{"formula": "H/Si(100)-(2×1) (1 H per dimer atom) + HF (1.7 nm⁻²)", "case": "recoil ejection of F from the surface, fluorine at a depth of 0.13 Å from the slab's highest atom, attached through 1 F–Si bond, recoiling perpendicularly outward, 0 K, 1.18 nm² cell", "xc": "r²SCAN", "length of its F-Si bond to the surface (before the kick) [Å]": 1.60, "Bader charge of the kicked F (before the kick) [e]": -0.85}